crystal, system, method, d(Ni–N) of the new bond in the first product [angstrom], MBO(Ni–N) for the new bond in the first product, partial atomic charge (Hirshfeld) on Ni in product 1 [e], H-Cl bond length in the second product (bond formed by the reaction) [angstrom], H–Cl Mayer bond order in the second product (new bond)
gas-phase protolysis Ni(tmeda)Cl2 + HN(CH3)2 → Ni(N(CH3)2)(tmeda)Cl + HCl, tmeda: tetramethylethylenediamine, ωB97X-D3(BJ), 1.86, 0.90, 0.25, 1.28, 0.99